Computed values

Task: estimate the PBEsol result for MoSrS4 (I4_1/a, tetragonal).
Answer: theoretical minimum direct band gap 0.760 eV

Task: estimate the r2SCAN result for NbTa2AsP2 (Amm2, orthorhombic) (-2% [001] uniaxial strain).
Answer: mean atomic volume 16 Å^3/atom

Task: estimate the r2SCAN+SOC result for Ga4Ti3HfSb4 (I4mm, tetragonal).
Answer: formation energy per atom -0.3 eV atom⁻¹

Task: estimate the DD-RSH-CAM result for ScInO3 (Imma, orthorhombic).
Answer: theoretical minimum direct band gap 4.085 eV

Q: What does TM give for Mg3AuAl3Si2 (P-62m)?
A: The formation energy per atom is -0.2 eV atom⁻¹.

Task: estimate the PBEsol result for GaMn3N (P-4m2, tetragonal) (constrained to the Mn3AgN lattice).
Answer: theoretical energy band gap 0.0 eV

Task: estimate the r2SCAN result for MgB2GeN4 (I-42m, tetragonal) (-2.4% [100] uniaxial strain).
Answer: frequency of the lowest Γ-point optical mode (negative values denote imaginary frequencies) 323.9 1/cm, average ε_∞ 5.038 and static refractive index n(0) averaged over directions 2.245

Q: What does PBEsol give for Pb2Si3C4Ge (R3m, rhombohedral) (at p = 6 GPa) (remark: without LO-TO splitting)?
A: The highest optical phonon frequency at Γ is 861 1/cm.